First-principles data

Task: estimate the PBEsol result for substitutional Rh on the Al site at the 1/2⟨110⟩ edge dislocation in Al (space group Fm-3m) (Burgers vector b = 1/2⟨110⟩, ξ = ⟨112⟩, glide on (111), linear defect density of 1 per 9.8 Å).
Answer: d<sub>NN</sub>(Rh) at the dislocation core 2.6 Å, q_Löwdin(Rh) at the dislocation core 0.29 e, core-centre distance of the minimum-energy site 3.6 Å and excess Voronoi cell volume at its preferred segregation site in the solute-free core -2.0 %

Q: What does PBEsol ΔSCF on r2SCAN+rVV10 geometries give for a surface Ru atom (bonded to 6 Al and 4 Ru, and to C and Si of the adsorbate; 0.3 Å above the adsorbate-free surface's top heavy atom) beside reacted SiMe3(NHSiMe3) (split into C5H16NSi2 (on Ru) and CH3 (on Ru)) on clean (110)-oriented RuAl surface (surface concentration Γ = 1.00 nm⁻²) (remark: its lab check passed, but had no case like this; other products may be lower)?
A: The XPS chemical shift of Ru 3d5/2 from the substrate component is 0.36 eV.

Q: What does r2SCAN on HSE06 geometries give for a substitutional indium atom in diamond cubic Si (space group Fd-3m) (charge 0, spin 1/2, about Cs symmetry, nucleus: Si with 4 Si at 2.35 to 2.36 Å, 3.72 Å from the atom with the most spin) (remark: the cell is far too small for this state)?
A: The Voronoi spin population of the atom is 0.022 electrons.

Q: What does HSE06 on r2SCAN geometries give for an O atom (bonded to 2 In, 1 Ga and 1 Zn; 3.91 Å from the defect) at an O vacancy holding one H (charge -1; as H on metal; the missing O was bonded to 2 Ga and 2 Zn; nearest metals Ga at 1.8 Å, Zn at 2.5 Å, Ga at 2.9 Å, In at 3.3 Å and Zn at 3.5 Å) in amorphous InGaZnO<sub>4</sub> with a low mass density of 5.24 g cm⁻³ (remark: such values missed their lab check; a learned potential made the glass; it may ionize in a larger cell; metals trap two of the electrons, and in HSE06 such forms are almost never as stable as charge +1; includes a lasting rearrangement of the glass)?
A: The ¹⁷O quadrupole coupling C_Q (eQV_zz/h) is 3.26 MHz.

Q: What does optB88-vdW//PBE0-D3(BJ) give for the gas-phase reaction cyclo[CH(SiH3)CHCHCHCH] → cyclo[C(SiH2)CHCHCHCH] + H2 (remark: the same calculation in ωB97M-V missed its lab check on main-group barriers)?
A: The activation enthalpy ΔH‡ at 298 K, one step is 278.9 kJ mol⁻¹.

Q: What does ωB97M-V//ωB97X-D3(BJ) give for gaseous GeF2 (name: difluorogermylene)?
A: The Ge(4s) character of the hole left by vertical ionisation is 42 %, the F(2p) character of the hole left by vertical ionisation is 39 %, the Ge(4p) character of the hole left by vertical ionisation is 15 % and the r<sub>rms</sub> (ionized orbital, vertical ionization) is 1.6 Å.

Q: What does transition-state theory on rev-vdW-DF2//r2SCAN+rVV10 give for Mo(CO)6 adsorbed on a full inhibitor layer of trichloro(propyl)silane (bound by Si(nPr)Cl3 → SiC3H7* + 3 Cl*; 1.3 per nm²), less one molecule per cell, on clean W(110) (supercell area of 1.48 nm²) (remark: not checked against measurements; the adsorbed molecule has taken so much charge that it has all but reacted; with estimated vibrations)?
A: The Arrhenius activation energy of molecular desorption at 250 °C is 4.92 eV, the log10 of the molecular desorption rate constant in s⁻¹ at 150 °C is -39.1, the log10 of the molecular desorption rate constant in s⁻¹ at 250 °C is -27.9 and the log10 of the molecular desorption rate constant in s⁻¹ at 350 °C is -20.3.

Q: What does rev-vdW-DF2 give for the reaction CH<sub>3</sub>CHC(O)CHCHCHCH* + O* → CH<sub>2</sub>CHC(O)CHCHCHCH* + OH* on the Ni(111) surface (remark: not checked against measurements; close to its periodic image, so may depend on the cell's size)?
A: The reaction energy E<sub>rxn</sub>, non-interacting separate adsorbates is -0.04 eV.

Q: What does CCSD(T)//ωB97X-D3(BJ) give for the gas-phase dissociative electron attachment e⁻ + BCl(OiPr) → BCl⁻ + OiPr (remark: not checked against measurements)?
A: The 0 K thermochemical limit for the reaction is 4.26 eV.

Task: estimate the r²SCAN result for an O atom (bonded to 4 In; 3.84 Å from the defect) at an O vacancy (charge +2; the missing O was bonded to 3 In; nearest metals In at 2.1 Å, In at 2.5 Å, In at 3.3 Å, In at 3.4 Å and In at 3.5 Å) in In<sub>2</sub>O<sub>3</sub> in the amorphous state (remark: such values missed their lab check; a learned potential made the glass; includes a lasting rearrangement of the glass).
Answer: ¹⁷O quadrupole coupling C_Q (eQV_zz/h) -3.37 MHz and η<sub>Q</sub> 0.46

Task: estimate the ωB97M-V//ωB97X-D3(BJ) result for the reaction WO<sub>2</sub>⁺(g) → WO(g) + O⁺(g) (remark: not checked against measurements; a ground state's spin is unsure).
Answer: E<sub>diss</sub> at 0 K 11.52 eV

Task: estimate the optB88-vdW//rev-vdW-DF2 result for the reaction Ti(NH3)F2* → Ti(NH3)F* + F* on N/Ti-terminated TiN(100) (remark: the same calculation in rev-vdW-DF2 missed its lab check).
Answer: forward activation barrier from the adsorbed reactant 1.37 eV

Q: What does transition-state theory on optB88-vdW//r2SCAN+rVV10 give for the reaction [C4H10O3P]* + Ru(dmbd)(CO)3 → [C4H10O3P]Ru(dmbd)(CO)2* + CO (Ru(dmbd)(CO)3 = tricarbonyl(2,3-dimethylbutadiene)ruthenium) at a full inhibitor layer of butylphosphonic acid (bound by BuPO3H2 + OH* → PC4H10O3* + H2O; 3.4 per nm²) on amorphous SiO<sub>2</sub> film surface with an areal OH density of 4.1/nm² (1.45 nm² supercell, gas pressure 10 Pa) (remark: not checked against measurements; an unconfirmed saddle; one patch of a glass that a learned potential made; the slab has a lower form; with estimated vibrations)?
A: The activation energy of the reaction from the adsorbed state, from the local Arrhenius slope at 250 °C is 1.34 eV, the common logarithm of the forward reaction rate coefficient (per second, from the adsorbed state) at 250 °C is 0.7, the log10 of the backward rate constant (s⁻¹) at 250 °C is 11.0 and the lg of the reactive collision probability at the surface at 250 °C is -10.9.

Q: What does r²SCAN give for a carbon–fluorine defect pair (C<sub>O</sub>–F<sub>O</sub>) in monoclinic HfO<sub>2</sub> (space group P2<sub>1</sub>/c) (-1 charge state, on two oxygen sites, the first with 4 hafnium neighbors at 2.14–2.25 Å, the second with 3 at 2.04–2.14 Å)?
A: The mean Bader charge per atom for 3 O atoms lying 3.1 Å from the defect center is -1.30 e, the Bader charge of one Hf atom 3.1 Å from the defect center is 2.51 e, the Bader charge of one Hf atom 3.3 Å from the defect center is 2.64 e, the Bader charge of one O atom 3.3 Å from the defect center is -1.34 e, the Bader charge of one O atom 4.0 Å from the defect center is -1.35 e and the Bader charge of one O atom 4.8 Å from the defect center is -1.30 e.

Q: What does harmonic transition-state theory on r2SCAN+rVV10//rev-vdW-DF2 give for the fragmentation of adsorbed SiBr<sub>2</sub>N(CH<sub>3</sub>)<sub>2</sub> into N(CH<sub>3</sub>)<sub>2</sub> and SiBr<sub>2</sub> adspecies on Si-terminated TaSi<sub>2</sub>(10-12) (remark: the same calculation in rev-vdW-DF2 missed its lab check on barriers)?
A: The log10 k<sub>f</sub>(200 °C) in s⁻¹ is 4.6, the log10 k<sub>f</sub>(300 °C) in s⁻¹ is 6.1, the log10 k<sub>f</sub>(400 °C) in s⁻¹ is 7.2 and the lg(k<sub>rev</sub>/s⁻¹) at 300 °C, site-normalised, unit coverages is 8.3.

Task: estimate the HSE06 on r2SCAN+rVV10 geometries result for Ca-doped tetragonal (P42/nmc) HfO<sub>2</sub> with Ca on 6.25% of cation sites and compensating vacancies on 3.12% of O sites (cell and ions relaxed to zero stress, single Hf<sub>30</sub>Ca<sub>2</sub>O<sub>62</sub> SQS cell) (remark: the same calculation in r2SCAN+rVV10 missed its lab check; the tetragonal cell is distorted, and is tetragonal only on average).
Answer: energy difference from the polar Pca2_1 phase, E − E(Pca2_1) -11.3 meV per formula unit

Q: What does r2SCAN with semicore states give for an O atom (bonded to 2 In, 1 Ga and 1 Zn at 1.96 to 2.48 Å) in amorphous 2:3:1 indium-gallium-zinc oxide (quenched sample no. 2, free of defects) (remark: such values missed their lab check; a learned potential made the glass)?
A: The ¹⁷O quadrupole coupling C_Q (eQV_zz/h) is 3.64 MHz.

Q: What does r²SCAN give for an O vacancy (charge +1; the missing O was bonded to 1 In, 1 Ga and 2 Zn; nearest metals Zn at 1.8 Å, Ga at 1.9 Å, In at 2.2 Å, Zn at 2.4 Å and In at 3.4 Å) in amorphous 1:1:2 indium-gallium-zinc oxide (remark: not checked against measurements; a learned potential made the glass; it may ionize in a larger cell; this form is never the stable one in HSE06)?
A: The square root of the second central moment of the full EPR spectrum due to In, Ga and H hyperfine interactions is 43.5 mT, the rms EPR linewidth ΔB<sub>rms</sub> (whole pattern, In, Ga and H hyperfine structure, top-contributing nucleus left out) is 22.0 mT and the spin-density participation ratio normalised to a cell of about 160 atoms is 0.069.

Q: What does rev-vdW-DF2 give for CH<sub>3</sub>-covered Al/Rh-terminated RhAl(110) (A = 1.01 nm²)?
A: The work function at a coverage of 1.0 per nm² is 4.73 eV, the average Bader charge per adsorbate at a coverage of 1.0 nm⁻² is -0.50 e, the work function at a coverage of 3.0 per nm² is 4.44 eV, the average Bader charge per adsorbate at a coverage of 3.0 nm⁻² is -0.43 e, the work function at a coverage of 4.9 per nm² is 4.22 eV and the average Bader charge per adsorbate at a coverage of 4.9 nm⁻² is -0.44 e.

Task: estimate the r2SCAN+rVV10 result for the polar Pca2₁ phase of HfO<sub>2</sub> with 9.38 cat.% Ni and compensating vacancies on 4.69% of O sites (unstressed, one Hf<sub>29</sub>Ni<sub>3</sub>O<sub>61</sub> SQS, uniform polarization inversion, SA-type oxygen displacement across the cation planes, Pbcm structure on the path) (remark: not checked against measurements).
Answer: polarization switching barrier 166.6 meV per formula unit, energy difference between the reversed and initial states at fixed dopant positions 44.4 meV per formula unit and spontaneous polarization P<sub>s</sub> (half the switched charge along c) 71.3 μC/cm2

Q: What does optB88-vdW//rev-vdW-DF2 give for Sc(cyclo[C(CH<sub>2</sub>)CHCHCHCH])* dissociation on Al/Sc-terminated Al<sub>3</sub>Sc(111) (yielding Sc* + cyclo[C(CH<sub>2</sub>)CHCHCHCH]*) (remark: the same calculation in rev-vdW-DF2 missed its lab check; a much lower path may exist; DFT didn't follow the whole path)?
A: The forward activation barrier from the adsorbed reactant is 1.94 eV.

Task: estimate the ωB97M-V//ωB97X-D3(BJ) result for the gas-phase dissociative electron attachment e⁻ + WO2(OMe)2 → WO(OMe)2⁻ + O (remark: not checked against measurements).
Answer: 0 K thermochemical limit for the reaction 6.27 eV

Task: estimate the r2SCAN+rVV10//rev-vdW-DF2 result for AlH(CH<sub>3</sub>)<sub>2</sub>Cl* dissociation to Al(CH<sub>3</sub>)<sub>2</sub>Cl* + H* on the (110) face of the γ phase of TiAl, Al-terminated (remark: the same calculation in rev-vdW-DF2 missed its lab check; a bond is so stretched that an adsorbate may be little more than its pieces; the saddle has no imaginary mode on a rigid slab; the slab's lower magnetic state isn't used).
Answer: forward activation barrier from the adsorbed reactant 0.02 eV

Task: estimate the RPBE//rev-vdW-DF2 result for the reaction Zn(Me-amd)(C2H5)* → Zn(Me-amd)* + C2H5* on Cu(111) (Me-amd: N,N'-dimethylacetamidinate) (remark: only an estimate, as no saddle converged; a reactant or product has no intact minimum).
Answer: E<sub>TS</sub> relative to the gas-phase reactant 0.80 eV

Task: estimate the r²SCAN result for interstitial carbon in alpha-Al<sub>2</sub>O<sub>3</sub> (spin-polarized, total moment 0 μB at charge state 0 and 1 μB at charge state -1) (remark: a lower electronic state was found; such energies were too low in their lab check).
Answer: vertical emission energy for radiative electron capture at charge state 0 1.44 eV, vertical optical ionization energy, electron to the conduction band, initial charge state -1 4.82 eV, E<sub>em</sub>^vert (h⁺ capture, initial q = -1) 2.33 eV and E<sub>abs</sub> for hole photoemission to the valence band from q = 0 (vertical) 5.71 eV

Task: estimate the r2SCAN+rVV10 result for Ruddlesden-Popper Sr2ZrO4 ((001) film at -2% biaxial strain, space group Pbca, the ideal Ruddlesden-Popper cell's axes a ≤ b) (remark: not checked against measurements).
Answer: a-axis lattice constant 4.057 Å, b lattice parameter 4.057 Å, c-axis lattice constant 12.916 Å, volume per f.u. 106.31 Å^3 and mean bridging-anion bond angle between neighbouring octahedra 156.3 °

Task: estimate the r²SCAN result for Mo migration by the vacancy mechanism in Os (space group P63/mmc) (on Os's site, paired with a vacancy of Os) (remark: this method missed its lab check on differences between solutes).
Answer: diffusion activation energy at the equilibrium vacancy concentration 6.48 eV and activation energy of diffusion at a fixed vacancy concentration 3.21 eV

Task: estimate the ωB97M-V//ωB97X-D3(BJ) result for the gas-phase dissociation Os(OH)4⁺ → Os(OH)3⁺ + OH (remark: not checked against measurements).
Answer: E<sub>diss</sub> at 0 K 2.71 eV

Q: What does r2SCAN+rVV10 give for S-covered Ir(111) at a coverage of 11.8 S atoms/nm², starting from the clean surface (cell area 0.76 nm²) (remark: a rebuilt layer, which a real surface needn't reach)?
A: The mean Bader charge of added S bonded to 3 Ir is -0.27 e and the mean S-Ir bond length for added S bonded to 3 Ir is 2.321 Å.

Task: estimate the r2SCAN + T-matrix and Boltzmann transport result for iridium incorporated on the carbon sublattice in 3C-SiC (space group F-43m) (charge +1, defect conc. 1E20 cm-3, w/o free-carrier scattering) (remark: this method missed its lab check on dopants that give free carriers; the defect's scattering is probably a little low).
Answer: κ<sub>L</sub> at 200 K 195 W/(m K), κ<sub>L</sub> at 400 K 141 W/(m K) and κ<sub>L</sub> at 600 K 109 W/(m K)

Task: estimate the RPBE on rescaled rev-vdW-DF2 geometries result for inward diffusion of H at the Al-terminated Al3Ta(110) surface (the most weakly bound atom of an adsorbed layer of 10.0 H atoms/nm² (7 per cell), with the others left on the surface, from its most stable site up to 2.15 Å deep to that 2.15 to 5 Å deep) (remark: not checked against measurements; a lower route may have been missed).
Answer: overall activation energy (no ZPE) 1.01 eV

Q: What does HSE06 give for F on O's site in amorphous In-Ga oxide (In:Ga = 1:2) (at an O site originally bonded to Ga at 1.86 Å, Ga at 1.87 Å, Ga at 2.06 Å, Fermi level at the conduction band minimum, against ½F2 and ½O2) (remark: a learned potential made the glass; not checked against measurements; one site in one model; includes a lasting rearrangement of the glass)?
A: The energy required to form the defect in charge state -1 is 1.25 eV.